{"formula": "VZnHgGa", "sg": "Pmma", "xc": "HSE06", "remark": "doubtful: it includes the strain energy of another functional's geometry", "energy relative to the Pmmm ordering [meV atom⁻¹]": 14.32}
{"formula": "Cs4AuH3", "sg": "Pmm2, No. 25", "xc": "HSE06", "energy relative to the Pmmm ordering [meV atom⁻¹]": 0.020}